Calculations on tetragonal LaBiO2Cl2 (No. 99) with PET-OMAD-S (machine-learned potential) yield a shear modulus (Hill average) of 25.09 GPa, a Young's modulus (Hill average) of 65.31 GPa, an elastic constant C11 of 105.1 GPa, an elastic constant C12 of 26.96 GPa, an elastic constant C13 of 49.07 GPa and an elastic constant C33 of 53.34 GPa.
With B3PW91, we obtain for trigonal CsTlSnF6 (No. 149) a calculated smallest direct gap of 6.662 eV.
Calculations on Mg2Zn3S4Te (R3m) (+0.75% biaxial strain in the (0001) plane) with SevenNet-0 (machine-learned potential) yield an energy relative to the unstrained cell of 0.838 meV/atom and a mean in-plane stress, positive in tension of 0.764 GPa.
With DFT-LDA, we obtain for Ti3InC (Cmmm) (on the lattice of Ti3InN) a density of states within about 0.2 eV of the Fermi level of 0.524 states/eV per atom.